Calculated properties

Crystal; Symmetry; Theory; Result
Cs2PdAt2Cl4; I4/mmm; r2SCAN shifted to the HSE06 gap + spin-orbit coupling; "refractive index at 589 nm (across c) 2.54; refractive index at 589 nm (along c) 2.39"
TaNbCrMn; F-43m; r2SCAN; "nearest neighbours (Nb–Cr) 2.66 Å; nearest neighbours (Ta–Cr) 2.66 Å; nearest neighbours (Ta–Mn) 2.66 Å"